Simulation summary

Task: estimate the rev-vdW-DF2//r²SCAN+rVV10 result for the reaction N-H* + N-AlCl2* → (N)2AlCl* + HCl (later ligand exchange; following N-H* + AlCl3 → N-AlCl2* + HCl; the grafted Al is bonded to one N and two NH2 of the surface) on AlN(10-10) surface with every top-layer Al capped by one NH<sub>2</sub> and every top-layer N capped by one H (cell cross-section 0.93 nm² parallel to the surface) (remark: r2SCAN+rVV10 missed its lab check on barriers; may be largely strain; other bonds change too; the path ends above the lowest product, and the step's own rise may be far lower; the saddle may be that of another motion).
Answer: overall barrier height, largest energy difference between any state and a later, higher one, counting desorption 2.89 eV

Task: estimate the rev-vdW-DF2//r²SCAN+rVV10 result for the ligand transfer F* + Ga(NMe2)3 → NMe2* + GaF(NMe2)2, which hands NMe2 to a top Ga atom (originally bonded to 5 F) on fivefold-coordinated site on GaF<sub>3</sub>(01-12) (simulation cell with a 2.01 nm² cross-section parallel to the surface) (remark: r2SCAN+rVV10 missed its lab check on barriers; a higher saddle may lie on the way; a lower path may exist; other bonds change too; the saddle may be that of another motion).
Answer: maximum energy climb along the path through desorption, from any state to a later one 2.38 eV

Q: What does r²SCAN+rVV10 give for the ligand transfer F* + SiCl4 → Cl* + SiFCl3, which hands Cl to a top Sc atom (originally bonded to 6 F) on ScF<sub>3</sub>(100) (6-fold coordinated site) (simulation cell with a 1.62 nm² cross-section parallel to the surface) (remark: this method missed its lab check on barriers; a more strongly bound state lies off this path)?
A: The maximum energy climb along the path through desorption, from any state to a later one is 0.66 eV.

Task: estimate the RPBE//r²SCAN+rVV10 result for the etch step *RuO + *F → RuOF(g) (the Ru is an adatom, and takes F from the terrace) on Ru(10-10) with 1.1 F per nm² on its terrace (0.92 nm² cell) (remark: not checked against measurements; its electronic state is in doubt; r2SCAN+rVV10's magnetism here may be an artefact; the open-shell product is less sure).
Answer: maximum energy climb along the path through desorption, from any state to a later one 4.69 eV